DFT results

compound & space group & method & atomic volume [Å³/atom] \\
\hline
CuFeAlO$_{4}$ & P2$_{1}$ & r²SCAN+U & 10 \\
Nb6Sn5 & Immm & DFT-r2SCAN & 20 \\
NaUO(PO$_{4}$) & C2/c & r²SCAN+U & 15 \\
TaV$_{5}$Ru$_{6}$ & Cmmm & DFT-r2SCAN & 14 \\
NaBaPdH$_{3}$ & P6$_{3}$/mmc & DFT-r2SCAN & 16 \\
Sc$_{6}$BiAs$_{2}$Te$_{3}$ & C2/m & DFT-r2SCAN & 24 \\
V$_{5}$Mn$_{6}$Ga & Immm & DFT-r2SCAN & 13 \\
BaCu2F8 & I-4 & DFT-r2SCAN & 14 \\
Hf$_{2}$Ni$_{3}$CuAl$_{2}$ & P3m1 & DFT-r2SCAN & 14 \\
SrInGa3 & Cmcm & DFT-r2SCAN & 24 \\
TlV(SO4)2 & R-3 & r²SCAN+U & 14 \\
Ba$_{3}$InBi$_{3}$ & Pnma & r²SCAN+rVV10 & 41 \\
YMg2Ag & Cmcm & DFT-r2SCAN & 23 \\
Tl$_{2}$Sb$_{2}$OF$_{10}$ & P2/c & DFT-r2SCAN & 16 \\
RbLiCdCl$_{4}$ & P2$_{1}$/m & r²SCAN+rVV10 & 25 \\
Er2Ru3Ge5 & Ibam & DFT-r2SCAN & 17 \\
Ag$_{4}$AuSe$_{2}$ & Cc & DFT-r2SCAN & 20 \\
Mn$_{3}$Rh$_{3}$Pt$_{2}$ & Cmmm & DFT-r2SCAN & 14 \\
Ca4RhSn8 & Pmm2 & DFT-r2SCAN & 27 \\
YMgTiS$_{4}$ & Imma & DFT-r2SCAN & 22 \\
Ce3Pm2HoN6 & C2/m & DFT-r2SCAN & 16 \\
NdMg$_{2}$Ni$_{9}$ & R$\bar{3}$m & DFT-r2SCAN & 13 \\
MnNi$_{4}$Pt$_{7}$ & P$\bar{1}$ & DFT-r2SCAN & 14 \\
Ir$_{3}$Zn$_{5}$ & I4/mmm & DFT-r2SCAN & 14 \\